Simulation summary

formula	symmetry	functional	remark	magnetic moment [μB/atom]
CsScS2	C2/c	r²SCAN	-	0.0
La5CuSb3	P63/mcm	GGA-PBEsol	-	0.0
CaLaGaSiN4	I-4	HSE	-	0.0
Na2Co5O10	C2/m, No. 12	r2SCAN+U+rVV10	-	0.0
Zn5Ga10Ge5As4P16	I-4, No. 82	r²SCAN	-	0.0
Mg2TiB4	R-3m, No. 166	r²SCAN	-	0.0
Co5Al4Si	P4/mmm	r²SCAN	the magnetic order is undecided	0.2
Ga4GeSb2Se	I-42m, No. 121	r2SCAN+rVV10	-	0.0
Pa2Ta4Al7	R-3m	r²SCAN	-	0.2
ZrVO	P4/nmm	r²SCAN	the magnetic order is undecided	0.0
NdCoGa	Pnma, No. 62	r²SCAN	4f moments left out	0.0
LiBaN	P42/mmc, No. 131	r²SCAN	-	0.0